Computed values

Formula; Symmetry; Theory; Result
silver(I) fluoride; P21/m, monoclinic; r²SCAN; "interband part of Im ε(ω) at a photon energy of 0.5 eV 0.01; interband part of Im ε(ω) at a photon energy of 0.75 eV 0.01; interband part of Im ε(ω) at a photon energy of 1 eV 0.00; interband part of Im ε(ω) at a photon energy of 1.25 eV 0.04; interband part of Im ε(ω) at a photon energy of 1.5 eV 0.46; interband part of Im ε(ω) at a photon energy of 2 eV 1.6"
Zn2Ga9Al; P4/mmm; r²SCAN; "interband part of Im ε(ω) at a photon energy of 0.5 eV 137; interband part of Im ε(ω) at a photon energy of 0.75 eV 64; interband part of Im ε(ω) at a photon energy of 1 eV 38; interband part of Im ε(ω) at a photon energy of 1.25 eV 25; interband part of Im ε(ω) at a photon energy of 1.5 eV 20; interband part of Im ε(ω) at a photon energy of 2 eV 18"
Sn2Te5; C2/m, monoclinic; r2SCAN with spin–orbit coupling; "valence-band spin splitting 0.00 meV; spin-splitting parameter α of the valence band 0.00 eV Å; spin splitting of the conduction band 0.00 meV; CB spin-splitting coefficient α 0.00 eV Å"
SrI2·2H2O; C2/c, monoclinic; r²SCAN; E(VB) − E(VB−1) 0.30 eV